Crystal; Symmetry; Case; Method; Result
A15 AuNb₃; -; (111) biaxial strain, ε = +1.5%; PBEsol; "density of states within about 0.2 eV of the Fermi level 1.419 states/eV per atom; energy relative to the unstrained cell 4.210 meV/atom; mean in-plane stress, positive in tension 3.050 GPa"
SnHgGePAs; Pm; -; PBEsol; "density of states within about 0.2 eV of the Fermi level 0.102 states/eV per atom; shear modulus (Hill average) 22.57 GPa; Young's modulus (Hill average) 58.46 GPa; Poisson's ratio (Hill average) 0.295; longitudinal speed of sound in a polycrystal 3.351 km/s; transverse speed of sound in a polycrystal 1.806 km/s"